First-principles data

Compound & Space group & Case & Theory & Remark & Result \\
\hline
ScV$_{3}$O$_{4}$Br$_{4}$ & Fmm2 & - & r2SCAN+D3(BJ) & - & net magnetic moment 0.50 μB/atom \\
TiFeCo$_{3}$Au & R3m & - & GGA-PBEsol & doubtful & energy of mixing from TiCo4Au and TiFe4Au in the F-43m structure -22.54 meV/atom; Poisson's ratio (Hill average) 0.294; longitudinal speed of sound in a polycrystal 5.430 km/s; transverse speed of sound in a polycrystal 2.935 km/s; elastic Debye temperature 422.8 K \\
ScIr$_{3}$Al$_{2}$ & P4/mmm & - & HSE06 & doubtful: it includes the strain energy of another functional's geometry & formation energy -1.17 eV/atom \\
NaSiH & P2$_{1}$/m & - & MS2 & - & calculated band gap 0.83 eV \\
NaCa$_{2}$SbO & P4/mmm & - & r2SCAN+D3(BJ) & - & volume 20.8 Å³/atom \\
GaAl$_{6}$BN$_{8}$ & F$\bar{4}$3m & pressure: 6 GPa & HSE06 & - & calculated band gap 4.51 eV \\
Cd$_{2}$Zn$_{2}$S$_{3}$Se & Pm & - & PET-OMat-S (machine-learned potential) & - & volume 23.9 Å³/atom \\
CdZn4Se4Te & R3m & -0.8% biaxial strain in the (11-20) plane & Stillinger-Weber (force field) & - & volume 24.5 Å³/atom \\